Simulation summary

## ordered NaCl₀.₈I₀.₂ (P4/mmm)
DFT-LDA results
remark: doubtful
hole eff. mass (directional harmonic avg.): 0.562 m_e

## ordered Sn₀.₁₂₅Ge₀.₈₇₅Se (Cm), +1.6% (001) biaxial strain
DFT-LDA results
hole eff. mass (directional harmonic avg.): 0.538 m_e
ΔE vs. the undeformed cell: 3.675 meV/atom
average in-plane normal stress (+ tensile, − compressive): 1.595 GPa

## Cs2LiBiBr6 (Fm-3m)
LDA (VWN) results
hole eff. mass (directional harmonic avg.): 1.439 m_e

## ordered ScIn₀.₅Ga₀.₅O₃ (R3), -3% strain along [0001], no Poisson relaxation
revPBE results
hole eff. mass (directional harmonic avg.): 1.477 m_e

## ordered ZnS₀.₆₂₅Se₀.₃₇₅ (P3m1), -1% (0001) biaxial strain
DFT (PBEsol) results
hole eff. mass (directional harmonic avg.): 0.388 m_e
ΔE vs. the undeformed cell: 2.121 meV/atom
average in-plane normal stress (+ tensile, − compressive): -1.487 GPa

## germanium(II) sulfide, sheet
DFT-LDA results
hole eff. mass (directional harmonic avg.): 0.178 m_e
average two-dimensional elastic modulus E2D: 39.76 N/m

## Ba2 O6 Pb1 Zr1 (P4/mmm)
DFT (PBEsol) results
remark: doubtful
hole eff. mass (directional harmonic avg.): 1.023 m_e

## S1 Se1 W1, sheet, +3% in-plane uniaxial strain perpendicular to the shortest lattice vector
RPBE results
hole eff. mass (directional harmonic avg.): 0.411 m_e